Computed values

At the r2SCAN level, a random alloy of Ru0.25Co0.75Si (P213) (remark: Its Co was calculated without spin, though such an ion may have a moment. In our three tests the state with spin was the lower, so these values may be a wrong state's) shows a volume of 11.2 A^3/atom.
At the r2SCAN with HSE06 band edges level, Br on Se's site in FeSe2 (Pa-3) shows a (+1/0) donor level above the valence band of 1.48 eV and a (+1/0) donor level below the conduction band of 0.10 eV.
According to r2SCAN+rVV10, the (103) surface of AgIn5Te8 (P-42m) (ending in 2 Te over In, from the bulk band edges) has an ionization potential of 5.43 eV.
According to HSE06, the vacancy–P complex (VO–PGe) in α-quartz GeO2 has a binding energy E_b (P_Ge• + V_O× ⇌ (P_Ge–V_O)•, positive if bound) of -1.04 eV.
According to r2SCAN+rVV10, the (20-1) surface of Al2Te5 (C2/m) (ending in Te over Te and Al) has an outward shift δz of outer Te atoms with respect to mid-slab of -0.02 Å.
According to r2SCAN+U, the RbVF4·2H2O(100) surface (#15) (top layer a half-occupied layer of Rb, then H) has a surface energy γ of 0.29 J/m^2.
At the r2SCAN level, the clinoenstatite-type MgGeO3(110) surface (top layer O, then Mg) shows an outward shift δz of outer O atoms with respect to mid-slab of 0.05 Å.
According to r2SCAN, the (101) surface of SrIrPdGaSn (P4/nmm) (ending in 2 Sr over PdGa and, on the other side, ending in PdGa over Ir) has a mean E_surf of 1.06 J/m^2 and a tensile surface stress averaged over both faces and all in-plane directions of 0.9 N/m.